DFT results

Crystal; Case; Functional; Remark; Result
organosilicate glass (SiCOH) in porous form (methyl:Si = 2:3, cell formula Si27C18O45H54); reaction Si-CH3 + H2 → Si-H + CH4 of one molecule with one Si-CH3 bond, unreacted molecule next to one representative bond, d(Si–C) = 1.83 Å, attacked Si bound to 3 O + 1 C, leaving C to 3 H + 1 Si, angles to the bond at C = 110°, 110°, 112°; r2SCAN+rVV10; the glass is a bond-switching model; "Bader charge on Si at the site of attack 3.16 e; net atomic charge of the leaving C from Bader analysis -0.76 e; Bader charge q of the attacking H from the incoming molecule 0.00 e; QTAIM charge of the transferred H atom 0.00 e"
Si36N22C28H54 model of a-SiCN:H at 39 at% H; reaction Si-H + CH3OH → Si-OCH3 + H2 of one molecule with one Si-H bond, at one 1.49 Å bond picked as typical, with the attacked Si bonded to 1 H, 2 N and 1 C, and the leaving H to 1 Si, at the transition state; r2SCAN+rVV10; the glass is a bond-switching model; "Bader charge on Si at the site of attack 2.96 e; net atomic charge of the leaving H from Bader analysis -0.50 e; Bader effective charge of the O atom originating from the molecule -1.26 e; QTAIM charge of the transferred H atom 0.44 e"
hydrogenated amorphous silicon carbide (a-SiC:H, 42 at.% H, Si40C44H60 cell); reaction Si-H + H2O → Si-OH + H2 of one molecule with one Si-H bond, at one 1.48 Å bond picked as typical, with the attacked Si bonded to H at 1.48, C at 1.92, C at 1.93 and C at 2.03 Å, and the leaving H to 1 Si, at the transition state; r2SCAN+rVV10; the glass is a bond-switching model; "Bader charge on Si at the site of attack 2.66 e; net atomic charge of the leaving H from Bader analysis -0.52 e; Bader effective charge of the O atom originating from the molecule -1.31 e; QTAIM charge of the transferred H atom 0.43 e"